Simulation summary

GaAlP2 (P3m1), (11-20) surface, 11.7 Å film / HSE06@PBE / VBM depth below vacuum 6.01 eV
trigonal Al1 In1 N2 (P3m1), (11-20) surface plane, t_film = 8.3 Å / PBEsol / VBM depth below vacuum 5.36 eV